{"formula": "MnCo6Al5", "sg": "Cmmm", "xc": "DFT-r2SCAN", "compression modulus [GPa]": 179}
{"formula": "monoclinic Pt₃Mg₅", "sg": "C2/m", "xc": "DFT-r2SCAN", "V/N [Å^3/atom]": 17.6}
{"formula": "tetragonal Ga₅CoZr", "sg": "P4/mmm", "case": "(1 1 2)-oriented surface, no spin", "xc": "DFT-PBEsol", "vacuum work function [eV]": 4.56}
{"formula": "hexagonal WTiZnBa₃O₉", "sg": "P6₃mc", "xc": "DFT-HSE06", "εs": 27.3}
{"formula": "triclinic In₄Cu₃AgTe₈", "sg": "P1", "case": "lithium at an interstitial site", "xc": "a hydrogen-like model (on r2SCAN+rVV10's band mass)", "remark": "a hydrogen-like estimate", "position of the defect's donor level below E_CBM [eV]": 0.01, "depth of the deepest CTL from the closest band edge [eV]": 0.01}
{"formula": "KMgSb", "sg": "P4/nmm", "xc": "DD-r2SCANH with spin-orbit coupling", "lowest direct band-to-band transition energy minus band gap in DD-r2SCANH [eV]": 0.01}
{"formula": "rhombohedral AlScCO", "sg": "R3̄m", "case": "(011̄2)-oriented surface", "xc": "DFT-r2SCAN", "VBM depth below vacuum [eV]": 3.59}
{"formula": "triclinic Mg₄Al₃Os(HPO₄)₄(PO₄)₄·8H₂O", "sg": "P1", "xc": "DFT-r2SCAN", "remark": "the magnetic order is undecided", "magnetic moment [μ_B/atom]": 0.01}
{"formula": "orthorhombic Be₂MgSe₃", "sg": "Cmc2₁", "case": "(1 0 0)-oriented surface", "xc": "band alignment in G0W0 (on r2SCAN's bands)", "G0W0 ionization potential [eV]": 7.62, "EA (G0W0, most stable surface) [eV]": 2.43}
{"formula": "orthorhombic AgSc₃N", "sg": "Imma", "xc": "DFT-HSE06", "theoretical bandgap energy [eV]": 0.00}
{"formula": "Ba3Ga3NbSi2O14", "sg": "P321", "xc": "DFT-r2SCAN", "crystal density [g/cm3]": 5.03, "formation energy with respect to competing phases [meV/atom]": -14, "energy of cohesion [eV atom⁻¹]": 5.93}
{"formula": "BaCu2Te2", "sg": "Pnma", "xc": "an optimally tuned hybrid with spin-orbit coupling", "theoretical bandgap energy [eV]": 1.27}